{"compound": "clean Si(001)-2×1, with its top layer of As", "system": "neutral In atom on Si's site, 2.36 nm² cell", "method": "r2SCAN+rVV10", "remark": "this method missed its lab check; includes a rearrangement of the surface", "segregation energy from the ninth atomic layer to the third atomic layer (under a dimer row) (negative if favourable) [eV]": 0.28}